When K2NiMo2O8 (Cmce) is calculated with r²SCAN+U, the E(VB) − E(VB−1) in the spin channel of the valence-band maximum is 0.00 eV.
When Sr3Co2O6 (C2/c) is calculated with r²SCAN+U, the E(VB) − E(VB−1) in the spin channel of the valence-band maximum is 0.00 eV.